Simulation summary

Q: What does rev-vdW-DF2 give for the band of the O-H stretch of OH bonded to Si (2 modes per cell) at the reacting site before the step O-H* + HfCl4 → O-HfCl3* + HCl on α-cristobalite SiO2(101) with 2.4 OSiMe3 and 2.4 OH per nm² (1.6 nm² cell) (remark: one of several forms of this termination)?
A: The bond length averaged over the stretching bonds is 0.974 angstrom.